Simulation summary

We ran HSE06 ΔSCF on r2SCAN+rVV10 geometries on a surface O atom (bonded to Si, and to O of the adsorbate; 1.8 Å below the adsorbate-free surface's top heavy atom) beside adsorbed atomic O on hydroxylated α-quartz SiO2(0001) (9.7 geminal OH/nm²) (coverage = 0.70/nm2) (remark: its lab check passed, but had no case like this; at best metastable, as a reacted form is lower; a bond of the surface opens; less sure, as electrons probably drifted into a level that the hole pulls down) and found that its O 1s binding energy (referenced to the vacuum level of the adsorbate-free surface, calibrated to one measured line) is 539.15 eV and its binding energy offset of the oxygen 1s photoemission peak from the substrate's own peak is 1.17 eV.
We ran r2SCAN+rVV10 on a surface Al atom (bonded to 3 O, and to I of the adsorbate; 0.5 Å above the adsorbate-free surface's top heavy atom) beside reacted HI (split into I (on Al) and H (on O)) on pristine α-Al2O3(0001) (coverage = 0.73/nm2) (remark: other products may be lower) and found that its min. Al-O bond distance is 1.72 Å, its max. Al-O bond distance is 1.87 Å and its Al–I bond length to the adsorbate is 2.52 Å.